Simulation summary

## MgZnO2 [P3m1], -1% axial strain in the [1-100] direction
rigid-ion Morse (force field) results
strain energy: 0.334 meV per atom
applied uniaxial stress (σ > 0 for tension): -0.891 GPa

## Al8P7As [Pmm2], +2% axial strain in the [010] direction
GFN1-xTB (tight binding) results
strain energy: 2.408 meV per atom
applied uniaxial stress (σ > 0 for tension): 1.748 GPa

## CuAl2-type AgIn2, ε_biax = +2.4% in the (100) plane
MACE-MPA-0 (machine-learned potential) results
strain energy: 3.705 meV per atom
half-trace of the in-plane stress tensor (compression negative): 1.009 GPa

## HfSiSe [P4/nmm], -2% biaxial strain in the (001) plane
PET-OMat-S (machine-learned potential) results
remark: doubtful: it relaxed to a cell whose proportions differ from the given one's by over 8%
strain energy: 0.159 meV per atom
half-trace of the in-plane stress tensor (compression negative): -1.206 GPa

## EuZn2Ge2 [P4/nmm], [110]–[001] shear strain: +3%
CHGNet 0.3.0 (machine-learned potential) results
strain energy: 0.117 meV per atom
shear stress σs: 0.190 GPa

## chromium(VI) oxide (CrO3) [Ama2], under biaxial strain of -3.6% in the (001) plane, other dimensions fixed
PBE+D3(BJ) results
strain energy: 9.934 meV per atom
half-trace of the in-plane stress tensor (compression negative): -2.842 GPa

## SnS, sheet, +3.2% uniaxial strain along a shortest lattice vector
LDA results
strain energy: 3.691 meV per atom
2D uniaxial stress σ (positive in tension): 0.938 N/m

## Zn3SeTe2 [P3m1], under biaxial strain of +2% in the (0001) plane, other dimensions fixed
Stillinger-Weber (force field) results
strain energy: 9.776 meV per atom
half-trace of the in-plane stress tensor (compression negative): 2.754 GPa

## Ta4CN [P312], ε_biax = -0.8% in the (11-20) plane
PET-MAD-S 1.6 (machine-learned potential) results
strain energy: 2.501 meV per atom
half-trace of the in-plane stress tensor (compression negative): -3.645 GPa

## Al4P3As [Cm], -2.4% uniaxial strain along [010]
MACE-MPA-0 (machine-learned potential) results
strain energy: 4.562 meV per atom
applied uniaxial stress (σ > 0 for tension): -2.864 GPa

## MgCdS2 [R3m], ε_biax = -1.5% in the (10-10) plane
GGA-PBEsol results
strain energy: 2.835 meV per atom
half-trace of the in-plane stress tensor (compression negative): -1.197 GPa

## HfGeTi2O8 [Pmm2], [010]–[001] shear strain: +2.25%
PET-OMAD-S+D3(BJ) (machine-learned potential) results
remark: doubtful: it relaxed to a cell whose proportions differ from the given one's by over 8%
strain energy: -10.34 meV per atom
shear stress σs: 3.136 GPa

## Ru4Pt [P-3m1], ε_biax = -2% in the (0001) plane
PET-OMat-S (machine-learned potential) results
strain energy: 22.06 meV per atom
half-trace of the in-plane stress tensor (compression negative): -13.05 GPa

## Mg3ZnO4 [Cmmm], +1.2% biaxial strain in the (001) plane
rigid-ion Morse (force field) results
strain energy: 2.887 meV per atom
half-trace of the in-plane stress tensor (compression negative): 4.030 GPa

## Ti3Nb2Ru5 [P2/m], +0.8% axial strain in the [100] direction
MACE-MPA-0 (machine-learned potential) results
strain energy: 0.574 meV per atom
applied uniaxial stress (σ > 0 for tension): 1.513 GPa

## NaNbO3 [R3m], +1.5% biaxial strain in the (0001) plane, other dimensions held
GGA-PBE results
strain energy: 5.275 meV per atom
half-trace of the in-plane stress tensor (compression negative): 4.232 GPa

## lanthanum silver oxysulfide (LaAgOS) [P3m1], ε_biax = +0.8% in the (0001) plane
GGA-PBE results
strain energy: 1.814 meV per atom
half-trace of the in-plane stress tensor (compression negative): 1.713 GPa

## KInClBr [P4mm], +2% biaxial strain in the (100) plane
MACE-MPA-0 (machine-learned potential) results
strain energy: 2.416 meV per atom
half-trace of the in-plane stress tensor (compression negative): 0.566 GPa

## TaWCSi [C2/m], +2.4% biaxial strain in the (001) plane
MACE-MPA-0 (machine-learned potential) results
strain energy: 18.70 meV per atom
half-trace of the in-plane stress tensor (compression negative): 9.266 GPa

## Ti2VMn2Zn3 [Amm2], ε_biax = +1% in the (001) plane
MACE-MPA-0 (machine-learned potential) results
strain energy: 0.664 meV per atom
half-trace of the in-plane stress tensor (compression negative): 0.752 GPa

## SnGe7Si2 [R3m], ε_biax = +0.75% in the (0001) plane
PET-OMat-S (machine-learned potential) results
strain energy: 1.120 meV per atom
half-trace of the in-plane stress tensor (compression negative): 0.983 GPa

## YScAl2N4 [P2/m], -1.5% biaxial strain in the (001) plane
SevenNet-0 (machine-learned potential) results
strain energy: 6.619 meV per atom
half-trace of the in-plane stress tensor (compression negative): -6.603 GPa

## SrZrN2 [R-3m], ε_biax = -1.6% in the (0001) plane
PET-MAD-S 1.6 (machine-learned potential) results
strain energy: 8.944 meV per atom
half-trace of the in-plane stress tensor (compression negative): -6.295 GPa

## AgBiS2 [R-3m], +3.6% uniaxial strain along [11-20], other dimensions held
CHGNet 0.3.0+D3(BJ) (machine-learned potential) results
strain energy: 4.545 meV per atom
applied uniaxial stress (σ > 0 for tension): 1.748 GPa